We ran MACE-MPA-0 (machine-learned potential) on Ti2N2O (Cmc21) (remark: without LO-TO splitting) and found that its top zone-centre optical mode is 743 cm-1.

We ran DFT-PBE on SmB5P (P4mm) and found that its density of states within about 0.2 eV of the Fermi energy is 1.082 states/eV per atom, its spin polarization ratio near the Fermi energy is 76.48 % and its largest local magnetic moment (spin contribution) is 5.515 Bohr magnetons.

We ran DFT (r2SCAN) on ordered Sc0.75Ga0.25N (P4/mmm) and found that its volume per atom is 11.0 Å^3/atom.

We ran SevenNet-l3i5 (machine-learned potential) on YSc2GaN4 (I4/mmm) (-2% biaxial strain in the (100) plane) and found that its volume per atom is 11.7 Å^3/atom.

When ordered MgS0.25Se0.25Te0.5 (P-42m) ((001) plane strained biaxially by +1%) is calculated with SCAN, the strain energy is 0.711 meV per atom and the half-trace of the in-plane stress tensor (compression negative) is 0.434 GPa.

We ran SCAN on Sc3Ti2N3O4 (I-4m2) (remark: doubtful: it includes the strain energy of another functional's geometry) and found that its E_form is -2.50 eV atom⁻¹.

When CdHgSeTe (I-4m2) is calculated with DFT-PBE, the calculated energy band gap is 0.00 eV.

We ran PET-OMat-S+D3(BJ) (machine-learned potential) on Cd4SnS6 (Cc) and found that its G_H is 17.97 GPa, its E_Hill is 46.41 GPa, its ν (Hill average) is 0.291, its isotropic aggregate V_P is 3.600 km s⁻¹, its transverse elastic wave velocity in the polycrystal is 1.954 km s⁻¹ and its Debye characteristic temperature from elastic data is 223.8 K.

When Ga4N3P (P-43m) is calculated with PET-OMAD-S (machine-learned potential) (remark: without LO-TO splitting), the top zone-centre optical mode is 556 cm-1.

When InNiPdSn (P3m1) is calculated with revPBE, the density of states within about 0.2 eV of the Fermi energy is 0.548 states/eV per atom and the average band velocity magnitude at E_F is 5.382 10⁵ m/s.

We ran DFT-PBE on Cs2FI (R-3m) (remark: without LO-TO splitting) and found that its top zone-centre optical mode is 128 cm-1.

We ran DFT-PBEsol on MnNi (Amm2) (+3% strain along [010], no Poisson relaxation) (remark: doubtful) and found that its uniaxial normal stress (compression negative) is 5.869 GPa.

When alpha-silicon nitride (P31c) ((0001) plane strained biaxially by -3%) is calculated with PET-MAD-S 1.6 (machine-learned potential), the strain energy is 28.77 meV per atom and the half-trace of the in-plane stress tensor (compression negative) is -15.13 GPa.

We ran DFT-PBEsol on manganese gallate (Fd-3m) (+3% strain along [110], no Poisson relaxation) (remark: doubtful) and found that its hole conductivity effective mass (directional harmonic mean) is 3.591 m_0.

When Co2Ni3Si10 (C2/m) is calculated with DFT-PBE, the calculated energy band gap is 0.00 eV.

We ran DFT-PBEsol on BaSrRuO4 (I4mm) ((001) plane strained biaxially by -1%) and found that its density of states within about 0.2 eV of the Fermi energy is 0.485 states/eV per atom, its strain energy is 3.031 meV per atom and its half-trace of the in-plane stress tensor (compression negative) is -3.500 GPa.